Simulation summary

- Mg₂CdZn₃O₆ (R3): DFT (r2SCAN) (remark: doubtful) hole mass (harmonic mean over directions) 0.766 m_e